WC gives ordered Cd0.5Hg0.5S [P-4m2] (remark: doubtful: the gap is so narrow that the bands may be crossed or inverted) a theoretical minimum direct energy gap of 0.094 eV.
TPSS gives CrB-type yttrium monosilicide (biaxial ε∥ = +3%, (100) plane) a theoretical energy gap of 0.0 eV. Experimentally, unstrained YSi (Cmcm) has a band gap of 0 eV (metallic, no gap).
r2SCAN gives SnSi3O8 [Cmmm] a VRH shear modulus G of 175.2 GPa, an aggregate Young's modulus Y (VRH) of 434.6 GPa, a Poisson's ratio from the Hill-averaged bulk and shear moduli of 0.240, a polycrystalline P-wave velocity of 9.932 km s⁻¹ and a shear sound speed (polycrystalline) of 5.807 km s⁻¹.
SOGGA predicts that CuAlSe2 (copper aluminum diselenide) [P42/m] (biaxial ε∥ = +2.25%, (001) plane) has a total energy per atom referenced to zero strain of 2.185 meV atom⁻¹ and an average in-plane normal stress (+ tensile, − compressive) of 0.667 GPa.
SCAN+rVV10 predicts that ScPdCu2Ni2 [Imm2] has a density of electronic states g(E) within roughly 0.4 eV on either side of the Fermi level of 0.726 states/eV per atom and a mixing enthalpy with respect to F-43m ScPdNi4 and F-43m ScPdCu4 of -8.497 meV atom⁻¹.
r2SCAN gives TiMo2Si2C5 [P3m1] (remark: without LO-TO splitting) a highest Γ-point phonon frequency of 796 cm-1.
HSEsol gives MgCdZnO3 [R3m] a C13 of 101.0 GPa, a C33 of 206.0 GPa, a C44 of 25.53 GPa, a Poisson's ratio from the Hill-averaged bulk and shear moduli of 0.382, a polycrystalline P-wave velocity of 5.671 km s⁻¹ and a shear sound speed (polycrystalline) of 2.477 km s⁻¹.
r²SCAN+D3(BJ) gives CuGa2AsSeS [C2221] an E_form of -0.6 eV/atom.
SCAN gives Hf2SnAs3 [P-4m2] (keeping the Hf2GeAs3 lattice) a density of electronic states g(E) within roughly 0.2 eV on either side of the Fermi level of 0.230 states/eV per atom.
MACE-MPA-0 (machine-learned potential) predicts that AcCuTeO6 [P312] has an E_form of -1.8 eV/atom.
LDA gives ordered TiVGe0.5Si0.5 [P4mm] an E_form of -0.7 eV/atom.
MACE-MPA-0 (machine-learned potential) predicts that ordered MgSe0.75Te0.25 [Cm] has a volume per atom of 29 A^3/atom.
MACE-MPA-0 (machine-learned potential) predicts that In2Ga3Sb2As3 [Imm2] has a volume per atom of 29 A^3/atom.
RPA@r²SCAN predicts that LaYH4 [P4/mmm] (1/1 superlattice) has an E_form of -0.7 eV/atom.
TASK gives B5N4Sb [I-4] a hole conductivity effective mass (directional harmonic mean) of 0.790 m_e.
r2SCAN predicts that SrV2O6 (strontium metavanadate) [C2/m] has a static εr of 22.
PBEsol predicts that MnAl (manganese aluminum) [Pm-3m] has a net magnetization of 0.9 μB/atom.
PBEsol predicts that AgAlSiSe4 [I-4] has a hole conductivity effective mass (directional harmonic mean) of 0.974 m_e, a VRH shear modulus G of 20.82 GPa, an aggregate Young's modulus Y (VRH) of 52.89 GPa, a C11 of 55.83 GPa and a C12 of 24.18 GPa.
r²SCAN+rVV10 predicts that ordered ZrS0.5SeTe0.5 [Pm] has a density of electronic states g(E) within roughly 0.4 eV on either side of the Fermi level of 0.098 states/eV per atom.
r2SCAN gives Sc4Ir2Cu [R-3m] a phonon-induced electrical resistivity parallel to the basal plane at 300 K of 21.58 μΩ cm, a phonon-limited resistivity along the c axis at 300 K of 24.70 μΩ cm, a dimensionless electron–phonon coupling λel-ph of 0.331 and a conduction-electron mean free path at 300 K of 6.213 nm.
PET-OMAD-S (machine-learned potential) predicts that LaScZn2 [Fm-3m] (remark: without LO-TO splitting) has a highest Γ-point phonon frequency of 160 cm-1.
r2SCAN gives ScPt2Cd [I-4m2] a volume per atom of 17 A^3/atom.
PET-MAD-S 1.6 (machine-learned potential) gives Ti2MoAu [P4/mmm] a B0 of 151 GPa.
r2SCAN predicts that MoSe2 (molybdenum diselenide) [Pnnm] has a density of electronic states g(E) within roughly 0.2 eV on either side of the Fermi level of 0.436 states/eV per atom, an isotropically averaged Drude plasma energy of 2.411 eV and a mean ρ0 × λ over crystal directions of 31.30 10⁻¹⁶ Ω m².